Calculated properties

crystal & system & method & remark & result \\
\hline
gas-phase dissociation TiF2(NMe2)2⁺ → TiF2(NMe2) + NMe2⁺ & - & ωB97M-V//ωB97X-D3(BJ) & not checked against measurements; a ground state's spin is unsure; the ion is taken intact, though it has a lower isomer & dissociation energy at 0 K 4.13 eV \\
sulfur-doped InAs (F-43m) with a dopant concentration of 5.6×10²⁰ atoms/cm³ (3.12% of the arsenic replaced) & periodic array of neutral dopants, at the undoped r2SCAN+rVV10 lattice, no spin-orbit coupling & HSE06 on r2SCAN geometries & not checked against measurements & free-electron count per dopant 1; calculated bandgap of the undoped material 0.381 eV \\
gas-phase reaction Mo(OiPr)6 + NH3 → Mo(NH2)(OiPr)5 + iPrOH & - & PBE0-D3(BJ) & not checked against measurements & 298 K reaction enthalpy 52.3 kJ/mol; reaction entropy at 298 K and 1 bar 34 J/(mol K) \\
the reaction CH2CO* → CH2C* + O* on Ni(111) & - & optB88-vdW//rev-vdW-DF2 & not checked against measurements & energy change of the surface reaction, each species adsorbed on its own -0.53 eV \\